compound & symmetry & theory & volume [Å³/atom] \\
\hline
ZnInAsTe & R3m & r²SCAN+rVV10 & 28.2 \\